RbKFe4O8 (R3) / r²SCAN / density 3.76 g/cm³ / cohesive energy 4.66 eV/atom / states at Fermi level 0.19 per eV per atom